First-principles data

Cu2SnBr6 [R-3], at 8 GPa; HSE06+D3 (remark: without LO-TO splitting); highest optical phonon frequency at Γ 239 cm^-1
Li3N [Pm-3m]; MACE-MPA-0 (machine-learned potential) (remark: without LO-TO splitting); highest optical phonon frequency at Γ 663 cm^-1
ordered FrBa0.5Sr0.5F3 [Fm-3m], ε_biax = +2% in the (111) plane; DFT-r2SCAN (remark: without LO-TO splitting); highest optical phonon frequency at Γ 418 cm^-1
C4N6 [Cmce]; rVV10 (remark: without LO-TO splitting); highest optical phonon frequency at Γ 2260 cm^-1
Nb2W3C2N3 [P-6m2]; DFT-PBEsol (remark: without LO-TO splitting); highest optical phonon frequency at Γ 715 cm^-1
D023 Pd3In, ε_biax = +2% in the (100) plane; DFT-PBEsol (remark: without LO-TO splitting); highest optical phonon frequency at Γ 201 cm^-1
Ti4C5 [I4/m], on the lattice of Ti4N5; DFT-r2SCAN (remark: without LO-TO splitting); highest optical phonon frequency at Γ 689 cm^-1
Cu2CdGeSe3Te [Cm]; PET-OMat-S (machine-learned potential) (remark: without LO-TO splitting); highest optical phonon frequency at Γ 240 cm^-1